Simulation summary

According to r²SCAN+rVV10, a lone Cu adatom at a square-microfaceted A step on Zn(0001) (remark: the adatom is metastable, as it's lower once it enters or rearranges the surface) has a distance to the closest Zn atom at the foot of the step of 2.42 Å, a net Bader charge at the bottom of the step of -0.16 e and a magnitude of the Hirshfeld spin moment at the step's foot of 0.00 Bohr magnetons.